First-principles data

PbTcO$_3$ (Imma, no. 74), (100)-oriented surface by the study of adsorption in HSE06 (starting from r2SCAN's structures) → adsorption energy of CO by HSE06 -0.49 eV, adsorption energy of H2O by HSE06 -0.40 eV, adsorption energy of CO less that of H2O by HSE06 -0.09 eV